Computed values

With r2SCAN with HSE06 band edges, we obtain for Li_{Mg} in majindeite (Mo3Mg2O8) (site 2b at 1/3 2/3 0) (remark: further charges may be stable) an unpaired electron number in the q = 0 state of 1 and an unpaired electron number in the q = -1 state of 0.00.